Crystal & Space group & Method & Remark & Top optical phonon [cm⁻¹] \\
\hline
CaAgBi & No. 186 & PBEsol & without LO-TO splitting & 202 \\
InAl2P2N & No. 119 & PBEsol & without LO-TO splitting & 484 \\
MnAlF5 & No. 71 & HSE06 & without LO-TO splitting & 655 \\
TiTaCu2 & Fm-3m & LDA & without LO-TO splitting & 241 \\